Within DFT (r2SCAN), CuMnRh₂ (P4/mmm, no. 123) is found to have a density of states at the Fermi energy of 1.06 per eV per atom.

Within r2SCAN+rVV10, C₁₆H₃₄Cu₂N₈O₂PtS₄ (P1̄, no. 2) is found to have a Pt 5d orbital occupancy per atom of 8.8, a normalized first moment of the occupied Pt 5d projected density of states about the VBM of -2.60 eV, a C 2p orbital occupancy per atom of 2.8, a normalized first moment of the occupied C 2p projected density of states about the VBM of -5.73 eV, an O 2p orbital occupancy per atom of 5.1 and a normalized first moment of the occupied O 2p projected density of states about the VBM of -3.73 eV.

Within DFT (r2SCAN), Sc₈Te (P6̄2m, no. 189) is found to have a mean Sc Bader volume of 23.0 Å3 and a mean Te Bader volume of 36.0 Å3.

CaCo₄Sn₆ (I4̄2m, no. 121) was studied in DFT (r2SCAN), where its K0 equals 107 GPa.